1. gas-phase DI channel e⁻ + C₂F₅Br → 2e⁻ + CF₂BrCF₂⁺ + F, parent molecule: bromopentafluoroethane: PBE0-D3(BJ)//ωB97X-D3(BJ) thermochemical reaction threshold ΔE(0 K) 13.84 eV
2. gadolinium- and tantalum-doped TiO₂ anatase (1 Gd and 1 Ta in place of titanium in 8 formula units), most favorable arrangement found, P1 symmetry, no external stress: r²SCAN+rVV10 (remark: not checked against measurements; 4f levels left out) O-projected weight of the valence band edge 0.97, Ti character of the CBM 0.91, Ta character of the CBM 0.06
3. α-AlF3 (R-3c), Ta on Al's site: DD-RSH-CAM d_min(Ta–F), q = +2 1.87 Å, Ta displacement from the ideal lattice site, charge state +2 0.00 Å, d_min(Ta–F), q = +1 1.92 Å, Ta displacement from the ideal lattice site, charge state +1 0.01 Å, d_min(Ta–F), q = 0 2.01 Å, Ta displacement from the ideal lattice site, charge state 0 0.01 Å
4. Si, Pt–H defect pair (Pt_Si–Hᵢ), charge -1, C1 but nearly Cs symmetry, local vibrational mode: the 2nd highest of 3, a bend or wag of H across its bond to Pt: PBEsol at r²SCAN's lattice (remark: the ground state's spin is unsure) harmonic wavenumber for a supercell of 64 lattice sites with single-k-point sampling 611 cm^-1
5. 2H-WSe₂, F substitutional on Se (FSe): HSE06 (remark: this method missed its lab check) upper limit of the stable charge-state range 1 e
6. corundum (Al₂O₃), C–H defect pair (C_Al–Hᵢ), defect charge of 0: r2SCAN (remark: such values missed their lab check) initial-state O 1s core-level binding-energy shift relative to the perfect crystal, averaged over 3 atoms 1.7 Å from the defect center 1.53 eV, initial-state O 1s core-level binding-energy shift relative to the perfect crystal, averaged over 3 atoms 2.2 Å from the defect center -1.14 eV, initial-state O 1s core-level binding-energy shift relative to the perfect crystal, averaged over 3 atoms 3.4 Å from the defect center 0.08 eV
7. amorphous In-Ga-O with In:Ga = 3:1, O atom (bonded to 2 In and 1 Ga; 2.69 Å from the defect) at an O vacancy holding one H (charge +1; as H on metal; the missing O was bonded to 3 In and 1 Ga; nearest metals In at 2.1 Å, In at 2.4 Å, In at 2.5 Å, Ga at 3.2 Å and Ga at 3.4 Å): r2SCAN (remark: such values missed their lab check; a learned potential made the glass; includes a lasting rearrangement of the glass) ¹⁷O C_Q 5.71 MHz, quadrupolar asymmetry parameter η_Q 0.80
8. NH2 adsorbed on bare monoclinic HfO2(001), coverage 0.95 per nm², intact: r²SCAN+rVV10 (remark: the surface is metastable, as it has a lower form) Q_Bader(adsorbate), net -0.33 e, adsorption-induced vacuum level shift -0.42 eV, absolute Hirshfeld spin moment of the adsorbate 0.39 μ_B